magnetite (Fe3O4): calculated and measured properties

Net moment: calculated: DFT (LDA) 0.569 μB/atom; DFT-r2SCAN 0.571 μB/atom; PBE+U 0.571 μB/atom; PBE0 0.571 μB/atom; DFT-PBE 0.571 μB/atom; rSCAN 0.57 μB/atom; DFT-PBEsol 0.571 μB/atom; HSEsol 0.571 μB/atom; WC 0.569 μB/atom; rev-vdW-DF2 0.571 μB/atom; PW91 0.57 μB/atom; vdW-DF-cx 0.571 μB/atom; DFT-HSE06 0.571 μB/atom; revPBE 0.571 μB/atom | expt.: 0.586 μB (saturation moment per atom, inverse spinel, low temperature); 0.6 μB (saturation moment per atom, 0 K); 0.571 μB (saturation moment per atom, 0 K)
Cohesive energy: calculated: DFT-PBE 5.15 eV/atom; r2SCAN+rVV10 5.42 eV/atom; DFT-r2SCAN 5.26 eV/atom | expt.: 4.97 eV per atom (cubic, atomization enthalpy at 298 K, thermochemical cycle); 3364 kJ/mol, or 4.9808 eV per atom (298.15 K, atomisation enthalpy at 298 K); 5 eV per atom (heat of atomization of crystalline solid)